Computed values

Formula, Case, Theory, Si-Br Wiberg bond order (bond to the leaving group), Intrinsic atomic orbital charge on the central Si [e], Intrinsic atomic orbital charge on the leaving Br [e]
second transition state in the aqueous cleavage of the Si-Br bond of Si(SiH3)3-Br (a cluster model of silicon after a halogen's etch) by acid hydrolysis with H3O⁺, "4 further explicit waters, etchant at 1 mol/L, associative path; at this point: Si-Br breaks and H transfer", ωB97M-V/SMD//B3LYP-D4, 0.19, 0.38, -0.67